Computed values

formula  space group  case  functional  remark  result
Ti₄Si₂PbGe  Pmmm  (1,1) superlattice  DFT (r2SCAN)  doubtful: it includes the strain energy of another functional's geometry  formation energy -0.28 eV/atom
NbS₂  -  nanosheet, double layer, interlayer rotation 180°, S–S eclipsed across the interface  DFT-LDA  -  mean density of states in a window of roughly ±0.2 eV centred on EF 0.835 states/eV per atom